DFT results

1. clean a-InGaZnO₄ slab, Ga atom (bonded to 3 C, and to O of the surface) of intact adsorbed GaMe3, θ = 0.86 nm⁻²: r2SCAN ΔSCF on r2SCAN+rVV10 geometries (remark: not checked against measurements; one small patch, and a learned potential made the glass; at best metastable, as a reacted form is lower) Ga 2p3/2 binding energy shift relative to Ga bonded to 3 C in gas-phase trimethylgallium -0.96 eV, initial-state part of the Ga 2p3/2 shift (relative to Ga bonded to 3 C in gaseous GaMe3) 0.35 eV, final-state (screening) part of the Ga 2p3/2 shift (relative to Ga bonded to 3 C in gaseous GaMe3) -1.31 eV
2. bare GaN(10-10), surface Ga atom (bonded to 4 N, and to Mo of the adsorbate; 1.2 Å below the adsorbate-free surface's top heavy atom) beside the adsorbed product of the step MoO2Cl2 → MoO2Cl* + Cl*, coverage 1.01 per nm²: r2SCAN ΔSCF on r2SCAN+rVV10 geometries (remark: its lab check passed, but had no case like this; the product may have lower forms) ΔBE(Ga 2p3/2) vs. the substrate peak 0.54 eV, Ga 2p3/2 core-level shift excluding final-state screening, relative to the same line of the substrate 0.69 eV, Ga 2p3/2 XPS shift due to final-state effects, measured from the substrate's own peak -0.15 eV
3. bare β-Ga2O3(010), surface Ga atom (bonded to 3 O, and to N of the adsorbate; 0.1 Å below the adsorbate-free surface's top heavy atom) beside the adsorbed product of the step SiMe3(NMe2) → SiMe3* + NMe2*, coverage 0.73 per nm²: r2SCAN ΔSCF on r2SCAN+rVV10 geometries (remark: its lab check passed, but had no case like this; the surface is metastable, as it has a lower form; the product may have lower forms) ΔBE(Ga 2p3/2) vs. the substrate peak -0.26 eV, Ga 2p3/2 core-level shift excluding final-state screening, relative to the same line of the substrate -0.13 eV, Ga 2p3/2 XPS shift due to final-state effects, measured from the substrate's own peak -0.13 eV